{"formula": "amorphous GaZnO_x (Ga/Zn = 1/1)", "case": "Zn atom (neighbours O at 1.96, 1.97, 1.99 and 2.01 Å; nearest metal Zn at 2.86 Å; 5.09 Å from the defect) at an O vacancy (charge +1; the missing O was bonded to 1 Ga and 3 Zn; nearest metals Ga at 1.9 Å, Zn at 2.5 Å, Zn at 2.6 Å, Zn at 2.7 Å and Ga at 3.6 Å)", "xc": "HSE06 on r2SCAN geometries", "remark": "a learned potential made the glass; this form is never the stable one in HSE06", "net s spin on the atom (in its PAW sphere) [electrons]": 0.002, "net p spin on the atom (in its PAW sphere) [electrons]": 0.002, "net d spin on the atom (in its PAW sphere) [electrons]": 0.001}
{"formula": "amorphous InZnO_x (In/Zn = 1/3)", "case": "In atom (neighbours O at 2.14, 2.15, 2.16, 2.18, 2.39 and 2.46 Å; H at 2.13 Å; nearest metal Zn at 2.99 Å; 2.13 Å from the defect) at interstitial H (charge 0; as H on metal; nearest metals Zn at 1.7 Å, Zn at 1.9 Å, In at 2.1 Å, In at 2.7 Å and Zn at 3.1 Å)", "xc": "HSE06 on r2SCAN geometries", "remark": "a learned potential made the glass; the structure isn't a minimum in HSE06; this form is never the stable one in HSE06", "net s spin on the atom (in its PAW sphere) [electrons]": -0.006, "net p spin on the atom (in its PAW sphere) [electrons]": 0.002, "net d spin on the atom (in its PAW sphere) [electrons]": 0.008}
{"formula": "amorphous InGaZnO4 quenched at 270 K/ps", "case": "H atom (neighbours Zn at 1.59 Å (which has 3 O), Zn at 1.68 Å (3 O); nearest O at 2.51 and 2.57 Å) at an O vacancy holding one H (charge 0; as H on metal; the missing O was bonded to 2 In and 2 Zn; nearest metals Zn at 1.7 Å, Zn at 1.7 Å, In at 2.7 Å, Ga at 3.0 Å and In at 3.2 Å)", "xc": "DFT (r2SCAN)", "remark": "a learned potential made the glass; the structure isn't a minimum in HSE06; it may ionize in a larger cell; this form is never the stable one in HSE06", "net s spin on the atom (in its PAW sphere) [electrons]": 0.003}
{"formula": "amorphous In-Ga-Zn oxide (In:Ga:Zn = 1:3:2)", "case": "In atom (neighbours O at 2.06, 2.07, 2.14, 2.16 and 2.34 Å; nearest metal In at 3.34 Å; 3.65 Å from the defect) at an O vacancy holding one H (charge 0; as H on metal; the missing O was bonded to 2 Ga and 1 Zn; nearest metals Ga at 1.7 Å, Zn at 1.9 Å, Ga at 1.9 Å, Ga at 2.9 Å and Zn at 3.5 Å)", "xc": "DFT (r2SCAN)", "remark": "a learned potential made the glass; this form is never the stable one in HSE06", "net s spin on the atom (in its PAW sphere) [electrons]": 0.002, "net p spin on the atom (in its PAW sphere) [electrons]": 0.001, "net d spin on the atom (in its PAW sphere) [electrons]": 0.000}